{"formula": "Li3VF6", "sg": "C2/c", "case": "neutral F vacancy (site 1 of 9), 60-atom cell", "xc": "HSE06", "remark": "doubtful", "computed widest gap near the Fermi level [eV]": 2.553}
{"formula": "orthorhombic MgSiN2", "sg": "Pna21", "case": "Se substituting for N (site 2 of 2), 12.5% Se", "xc": "HSE06", "computed widest gap near the Fermi level [eV]": 2.065, "computed gap between filled and empty levels [eV]": 1.097, "net spin moment of the cell [μB]": 1, "largest spin moment on one atom [μB]": 0.078, "lab value": "undoped MgSiN2 (Pna21): band gap 5.6 eV (X-ray emission and absorption)"}
{"formula": "IrPdGe(100) surface", "sg": "P4/nmm", "case": "7.7 Å film", "xc": "WC", "work function [eV]": 4.97}
{"formula": "tin disulfide", "sg": "I41/amd", "case": "Lu-for-Sn substitution, 1 in 8", "xc": "PBEsol", "substitution energy [eV]": -2.33}
{"formula": "Ga2AlN3", "sg": "C2221", "case": "neutral Ga-on-Al antisite, 48-atom cell, from the pure elements", "xc": "r²SCAN+D3(BJ)", "defect formation energy [eV]": 1.93}
{"formula": "HfZr2TiS8", "sg": "P2", "case": "sheet, 1 layer", "xc": "r²SCAN+D3(BJ)", "ionization potential [eV]": 6.60}
{"formula": "Ge5Si9C2", "sg": "Pmm2", "case": "As-for-Ge substitution (next to 1 C), 1 in 20", "xc": "vdW-DF-cx", "remark": "doubtful: it includes the strain energy of another functional's geometry", "substitution energy [eV]": 0.56}
{"formula": "BaAu3Si", "sg": "I4mm", "xc": "TM", "remark": "doubtful: it includes the strain energy of another functional's geometry", "energy of formation [eV per atom]": -0.46}
{"formula": "YScAl2O6", "sg": "Pmn21", "xc": "PBEsol", "static permittivity": 18.1}
{"formula": "Ru2Sn3Pb", "sg": "Fmm2", "xc": "r2SCAN", "mean distance from Pb to its 15 nearest neighbours [Å]": 3.262}
{"formula": "Mo2IrCo", "sg": "P4/mmm", "case": "Ni-for-Co substitution, 1 in 8", "xc": "r2SCAN", "substitution energy [eV]": -0.26}
{"formula": "CdPo", "sg": "F-43m", "case": "neutral Po-on-Cd antisite, 32-atom cell, Cd-rich", "xc": "MS1", "remark": "doubtful: it includes the strain energy of another functional's geometry", "defect formation energy [eV]": 2.96}
{"formula": "ScAlN2", "sg": "P4mm", "case": "neutral Al monovacancy (site 1 of 3), 48-atom cell", "xc": "HSE06", "remark": "doubtful: the moment doesn't fit the electron count, so bands are partly filled on this k-mesh", "computed widest gap near the Fermi level [eV]": 0.999, "computed gap between filled and empty levels [eV]": 0.000, "net spin moment of the cell [μB]": 0.750, "largest spin moment on one atom [μB]": 0.164}
{"formula": "TiVMoCo", "sg": "F-43m", "case": "neutral Co-on-Mo antisite, 32-atom cell", "xc": "r2SCAN", "density of states within about 0.4 eV of the Fermi level [states/eV per atom]": 0.641, "spin polarisation near the Fermi level [%]": 32.54, "net spin moment of the cell [μB]": 4.433, "largest spin moment on one atom [μB]": 1.511}
{"formula": "CoPtNiAl(11-20) surface", "sg": "R3m", "case": "5.4 Å film", "xc": "PBEsol", "work function [eV]": 4.70}
{"formula": "Co5NiGa6(010) surface", "sg": "Cmmm", "case": "18.1 Å film", "xc": "PBEsol", "density of states within about 0.2 eV of the Fermi level [states/eV per atom]": 0.607, "spin polarisation near the Fermi level [%]": 11.16, "largest spin moment on one atom [μB]": 0.259}